Calculations on CuCd2GaTe4 (I-42m, No. 121) with r2SCAN+rVV10 yield a static dielectric constant of 12.1.

With r2SCANh, we obtain for Ba4Ce2In2O11 (Pm, No. 6) a static dielectric constant of 24.4.